DFT results

crystal  case  method  remark  harmonic wavenumber (intensity-weighted mean) [cm-1]
Q³ α-cristobalite SiO2(101) surface (4.9 SiOH nm⁻²)  band of the bend of OH bonded to Si (mixed with the Si-O stretch of OH bonded to Si; the lower in wavenumber of 2 such; 3 modes per cell) at the reacting site after the step O-H* + Hf(OMe)4 → O-Hf(OMe)3* + MeOH, 1.6 nm² cell  rev-vdW-DF2  such values missed their lab check in r2SCAN+rVV10; the product may have lower forms  881
bare m-HfO2(-111)  band of the antisymmetric deformation of CH3 bonded to Si (mixed with the umbrella of CH3 bonded to N; 4 modes per cell) at the reacting site after the step SiMe2(NMe2)2 → SiMe2(NMe2)* + NMe2*, 1.3 nm² cell  DFT (PBEsol)  such values missed their lab check in r2SCAN+rVV10; the product may have lower forms  1379